Simulation summary

Q: What does r²SCAN give for intermetallic MgTiCuZn (space group F-43m) (P = 10 GPa) (remark: without LO-TO splitting)?
A: The ω_max(Γ) is 331 cm-1.

Task: estimate the HSE06 result for CuAlF₆ (copper aluminum fluoride) (space group R-3) (remark: without LO-TO splitting).
Answer: ω_max(Γ) 657 cm-1

Task: estimate the PET-OMAD-S (machine-learned potential) result for PbZnSe₂ (lead zinc selenide) (space group P6₃mc) (remark: without LO-TO splitting).
Answer: ω_max(Γ) 206 cm-1

Task: estimate the PET-OMat-S (machine-learned potential) result for Y₃As₂Bi (space group P-3m1) (biaxially strained by -1.6% in the (0001) plane) (remark: without LO-TO splitting).
Answer: ω_max(Γ) 193 cm-1